DFT results

crystal, symmetry, functional, calculated band gap [eV]
Cd3MgS4, Cmmm, r2SCAN, 0.72